Calculated properties

Calculations on an ErGa2/3C-SiC (110) Schottky junction with r2SCAN yield an interfacial energy per unit area (γ_int) of 2.04 J/m2.

With r²SCAN+rVV10, we obtain for a P6/mmm hafnium diboride (0001)/P-3m1 CaCd2Sb2 (0001) junction a smallest cross-interface atomic separation of 2.89 Å and a potential step due to the interface dipole of 0.97 eV.

Calculations on R-3m LiPb (11-20) deposited on F-43m ErNiSb (110) with r²SCAN+rVV10 with HSE06 band edges (remark: this method failed a lab check: a barrier's change between two metals on one substrate; 4f levels left out) yield a φBn of 0.23 eV and a φBp of 0.17 eV.

With r²SCAN+rVV10 with HSE06 band edges, we obtain for Pm-3m Mg3NF3(100) on Cmc21 Sr2Nb2O7(010) a VBM of Mg3NF3 relative to Sr2Nb2O7 of 2.08 eV and a CBM of Mg3NF3 relative to Sr2Nb2O7 of 3.51 eV.

With r²SCAN+rVV10, we obtain for Pd(001) on YF3(001) (β-YF3 structure) an interface spacing of 2.04 Å.

With r²SCAN+rVV10, we obtain for a P43212 copper(I) sulfide (101)/Pm-3m lead titanate (100) junction a work of separation (WoS) of 0.63 J/m2, a smallest cross-interface atomic separation of 1.95 Å and a potential step due to the interface dipole of 0.86 eV.

Calculations on I4/mcm Hf2Si(101) on Pna21 ZnSiN2(010) with r²SCAN+rVV10 (remark: this method failed a lab check: work of separation) yield a work of separation (WoS) of 2.80 J/m2.

With r²SCAN+rVV10, we obtain for a scandium trialuminide (111) coating on WSi-terminated pentatungsten trisilicide (110) an interfacial cleavage energy of 3.57 J/m2, a W_adh (upper limit 2 × metal surface energy) of 3.00 J/m2, a contact angle (CA) of 0 ° and an interface spacing of 1.98 Å.

With r2SCAN, we obtain for a bismuth/gallium nitride (10-10) Schottky junction an interfacial energy per unit area (γ_int) of 1.61 J/m2.

With HSE06, we obtain for gallium replacing germanium or silicon at the interface of C49-TiSi2(010) on Si0.5Ge0.5(001) (1.62 x 10^14 cm^-2) (remark: a nearly equal site gives another shift; an idealized interface; the same calculation in r2SCAN failed its lab check) a substitutional impurity energy on the silicon site in the bulk region of Si0.5Ge0.5, referenced to the principal interface site of 0.93 eV, an energy relative to the main interface site (Si site, third atomic layer of Si0.5Ge0.5) of 0.43 eV, an energy on the Si site in the first atomic layer of Si0.5Ge0.5 relative to the main interface site of 0.02 eV, an energy on the Ge site in the first atomic layer of Si0.5Ge0.5 relative to the main interface site of 0.00 eV and an energy cost of moving the impurity from the main interface site to a substitutional Si site in the bulk of C49-TiSi2 of 0.39 eV.

Calculations on amorphous La0.6Ta0.4O1.16N0.5 on 4H-SiC with r2SCAN (remark: a learned potential made the glass) yield a density ρ of the insulating film of 6.934 g/cm3 and a gate dielectric optical permittivity ε_opt of 4.732.

Calculations on the Zn0.4375Cd0.5625Se0.75Te0.25/indium phosphide interface, strained to InP (110) with HSE06 with spin–orbit coupling (remark: this method failed a lab check: barrier for electrons) yield a CBM of InP relative to Zn0.4375Cd0.5625Se0.75Te0.25 of -0.034 eV.

Calculations on the R-3m MgAl2Se4 (0001)/I-42d magnesium germanium phosphide (110) interface with r²SCAN+rVV10 with HSE06 band edges yield a VBM of MgAl2Se4 relative to MgGeP2 of 0.33 eV and a CBM of MgAl2Se4 relative to MgGeP2 of 0.20 eV.

With HSE06 with spin–orbit coupling, we obtain for the Al0.75Ga0.25As0.5P0.5/In0.0625Al0.9375As0.9375P0.0625 interface, strained to GaAs0.875P0.125 (001) a CBM of In0.0625Al0.9375As0.9375P0.0625 relative to Al0.75Ga0.25As0.5P0.5 of 0.054 eV, a VBM of Al0.75Ga0.25As0.5P0.5 relative to In0.0625Al0.9375As0.9375P0.0625 of -0.115 eV, a computed bandgap of Al0.75Ga0.25As0.5P0.5 of 1.948 eV and a computed bandgap of In0.0625Al0.9375As0.9375P0.0625 of 1.887 eV.

With r²SCAN+rVV10, we obtain for an I41/a calcium tungstate (001)/Cm AlGa3N4 (010) [wurtzite (11-20)] junction a work of separation (WoS) of 1.88 J/m2, a smallest cross-interface atomic separation of 1.79 Å and a potential step due to the interface dipole of 0.35 eV.

With r²SCAN+rVV10 with HSE06 band edges, we obtain for P42/nmc ZrO2(100) on P4/nmm SnO(001) a VBM of ZrO2 relative to SnO of -2.92 eV and a CBM of ZrO2 relative to SnO of 2.53 eV.